Calculated properties

monoclinic ordered NdGa₀.₅Al₀.₅O₃ (space group P2₁/c, no. 14) was studied in r2SCAN, where its enthalpy of formation equals -3.25 eV atom⁻¹.

orthorhombic BaCN₂ (space group Pnnm, no. 58) was studied in r2SCAN, where its enthalpy of formation equals -0.94 eV atom⁻¹. Experiment gives BaCN2 (phase not stated) a formation enthalpy of -63.8 kcal/mol (298 K).

orthorhombic Ac₂Ru₂Al (space group Cmce, no. 64) was studied in r2SCAN, where its enthalpy of formation equals -0.32 eV atom⁻¹.

Within r2SCAN, tetragonal TcAuAl₂ (space group P4/mmm, no. 123) is found to have an enthalpy of formation of -0.48 eV atom⁻¹.

monoclinic YBiO₄ (space group P2/c, no. 13) was studied in r2SCAN+rVV10, where its enthalpy of formation equals -2.28 eV atom⁻¹.

Within r2SCAN+rVV10, La2ScMgSb2 (space group P-4m2) is found to have an enthalpy of formation of -0.93 eV atom⁻¹.

Within r2SCAN, CuRuTa2S4 (space group P-1) is found to have an enthalpy of formation of -0.82 eV atom⁻¹.

Within r2SCAN, hexagonal ScOsSi (space group P-62m, no. 189) is found to have an enthalpy of formation of -0.88 eV atom⁻¹.

Within r2SCAN, RbY2F7 (space group Cmmm) is found to have an enthalpy of formation of -4.19 eV atom⁻¹.

Within r2SCAN, rhombohedral LiLa₂VO₆ (space group R-3, no. 148) is found to have an enthalpy of formation of -3.19 eV atom⁻¹.

trigonal AgAuBe₆₈ (space group P3, no. 143) was studied in r2SCAN, where its enthalpy of formation equals 0.02 eV atom⁻¹.

rhombohedral LiBiCdCl₆ (space group R3, no. 146) was studied in r2SCAN+rVV10, where its enthalpy of formation equals -1.48 eV atom⁻¹.